Calculated properties

At the DFT-r2SCAN level, an In atom (bonded to 5 O; to 6 O without the defect; 2.37 Å from the defect) at an O vacancy holding one H (charge +1; as H on metal; the missing O was bonded to 2 In, 1 Ga and 1 Zn; nearest metals Ga at 2.0 Å, In at 2.3 Å, Zn at 2.3 Å, In at 2.4 Å and Zn at 3.3 Å) in amorphous InGaZnO4 (remark: such values missed their lab check, which had only other elements; a learned potential made the glass; the sign means little, as η is near 1) shows a C_Q(¹¹⁵In) of 208 MHz and a η (EFG) of 0.93.